Simulation summary

* rhombohedral ScBiS$_{3}$ (No. 161): DFT (r2SCAN) shear modulus G 26 GPa, Young modulus 69 GPa
* BiIrO4 (C2/c): DFT (r2SCAN) shear modulus G 67 GPa, Young modulus 166 GPa
* Heusler SnZrCo$_{2}$ (No. 225): DFT (r2SCAN) shear modulus G 87 GPa, Young modulus 222 GPa
* tetragonal TaTi$_{4}$N$_{4}$ (No. 87): DFT (r2SCAN) shear modulus G 160 GPa, Young modulus 401 GPa
* inverse spinel Fe$_{2}$NiO$_{4}$ (No. 74): r2SCAN+U shear modulus G 76 GPa, Young modulus 202 GPa [expt.: Fe2NiO4 (Fd-3m): shear modulus = 73.4 GPa (polycrystal, 298 K), Young's modulus = 180 GPa]
* hexagonal Ga$_{5}$Mg$_{3}$Sr$_{4}$ (No. 194): r2SCAN+rVV10 shear modulus G 28 GPa, Young modulus 68 GPa
* monoclinic Sn$_{3}$AgBa$_{3}$ (No. 12): r2SCAN+rVV10 shear modulus G 18 GPa, Young modulus 46 GPa
* orthorhombic ZnIrTa (No. 63): DFT (r2SCAN) shear modulus G 81 GPa, Young modulus 217 GPa
* trigonal Y$_{3}$C$_{2}$ (No. 164): r2SCAN+rVV10 shear modulus G 30 GPa, Young modulus 77 GPa
* monoclinic PdCsTe (No. 12): DFT (r2SCAN) shear modulus G 8 GPa, Young modulus 21 GPa
* NaAu4Ga2 (P21/c): DFT (r2SCAN) shear modulus G 26 GPa, Young modulus 70 GPa
* monoclinic Nb$_{4}$Bi$_{5}$RbO$_{18}$ (No. 8): r2SCAN+rVV10 shear modulus G 50 GPa, Young modulus 119 GPa
* monoclinic InBa$_{3}$N (No. 12): r2SCAN+rVV10 shear modulus G 8 GPa, Young modulus 22 GPa
* hexagonal YLiSi (No. 189): DFT (r2SCAN) shear modulus G 52 GPa, Young modulus 122 GPa
* triclinic WSb$_{7}$Te$_{16}$F$_{48}$ (No. 1): r2SCAN+rVV10 shear modulus G 7 GPa, Young modulus 18 GPa
* monoclinic Ga$_{9}$Rh$_{3}$La$_{2}$ (No. 15): DFT (r2SCAN) shear modulus G 63 GPa, Young modulus 160 GPa